DFT results

Crystal & Case & Theory & Remark & Result \\
\hline
atomic N adsorbate/Ni(111) system & - & r²SCAN+rVV10//rev-vdW-DF2 & the same calculation in rev-vdW-DF2 missed its lab check & formation energy (against NH3(g) and H2(g)) 0.75 eV \\
molecule of O$_2$ occupying an interstice in an amorphous oxide of In and Ga in the atomic ratio 3:1 & at a site next to a void, relaxing in charge state 0 to triplet O$_2$ with one O–In bond of 2.64 Å and the other O not bonded to any metal, Fermi level at the CBM, relative to O$_2$ gas & r2SCAN & a learned potential made the glass; not checked against measurements, and a related check on crystals missed; without dispersion; one site in one model & formation energy (charge 0) 1.23 eV; formation energy (charge -1) 0.91 eV; formation energy (charge -2) 0.78 eV \\
O_i in a melt-quenched a-InGaZnO$_4$ model, dT/dt = -270 K/ps during the quench & at a site where it rests at charge 0 as a peroxide ion, with O bonded to Zn at 2.00 Å, In at 2.07 Å, Ga at 2.30 Å, and O bonded to Ga at 1.95 Å, In at 2.31 Å, In at 2.56 Å, Fermi level at the conduction band minimum, against ½O2 & HSE06 & a learned potential made the glass; not checked against measurements, and a related check on crystals missed; one site in one model; includes a lasting rearrangement of the glass & formation energy (charge -2) -0.91 eV \\
F on O's site in amorphous In-Ga-Zn oxide (In:Ga:Zn = 1:1:4) & at an O site originally bonded to Zn at 1.87 Å, Zn at 1.92 Å, Zn at 1.93 Å, In at 2.24 Å, Fermi level at the conduction band minimum, against ½F2 and ½O2 & r2SCAN & a learned potential made the glass; not checked against measurements; one site in one model & formation energy (charge +1) -0.80 eV \\
interstitial O in non-crystalline In-Zn oxide of metal ratio In:Zn = 1:3 & at a site where it rests at charge 0 as a peroxide ion, with O bonded to Zn at 2.00 Å, Zn at 2.08 Å, Zn at 2.22 Å, and O bonded to Zn at 2.04 Å, In at 2.13 Å, Zn at 2.13 Å, Fermi level at the conduction band minimum, against ½O2 & HSE06 & a learned potential made the glass; not checked against measurements, and a related check on crystals missed; one site in one model & formation energy (charge 0) 1.01 eV; formation energy (charge -2) -0.12 eV \\
CH$_2$NCH$_2$ on Al/Co-terminated CoAl(110) & - & optB88-vdW//rev-vdW-DF2 & the same calculation in rev-vdW-DF2 missed its lab check & formation energy (against CH4(g), NH3(g) and H2(g)) 1.79 eV \\
Ir(PF$_3$)$_3$/Ir(111) adsorption system & - & rev-vdW-DF2 & this method missed its lab check; some starts fell apart, so it may be short-lived & formation energy (against Ir(s), HF(g), PH3(g) and H2(g)) -7.99 eV \\
cyclic adsorbate cyclo[CCCHCHCH] on a Ru(10$\bar{1}$1) slab & - & rev-vdW-DF2 & this method missed its lab check & formation energy (against CH4(g) and H2(g)) 4.51 eV \\